Computed values

At the r2SCAN+rVV10 level, a Si atom (in SiH3; bonded to 3 H, and to N of the surface) of reacted SiH4 (split into SiH3 (on N and Si) and H (on Si)) on bare β-Si₃N₄ (0001) surface (coverage 0.67 per nm²) (remark: the surface is metastable, as it has a lower form; other products may be lower) shows a distance from Si to its nearest bonded H neighbour of 1.47 Å, a longest Si-H bond distance of 1.59 Å, an interatomic distance of the Si-N bond (adsorbate to substrate) of 1.70 Å and a vertical distance above the highest heavy atom of the adsorbate-free surface of 1.2 Å.